Simulation summary

When a Ga atom (bonded to 4 O; 3.74 Å from the defect) at interstitial H (charge -1; as a hydroxyl; nearest metals In at 2.6 Å, In at 2.7 Å, In at 2.9 Å, Ga at 3.1 Å and In at 3.3 Å) in reduced-density amorphous InGaZnO4 (ρ = 5.53 g cm⁻³) is calculated with DFT-r2SCAN (remark: not checked against measurements; a learned potential made the glass; metals trap two of the electrons, and in HSE06 such forms are almost never as stable as charge +1; without the cell's charged background, about 0.2 eV higher per unit of positive charge; with the core hole its sign may differ), the initial-state Ga 1s core-level binding energy shift relative to the Ga average in the defect-free film is 0.09 eV and the initial-state Ga 1s core-level binding energy shift relative to the same atom in the defect-free structure is 0.01 eV.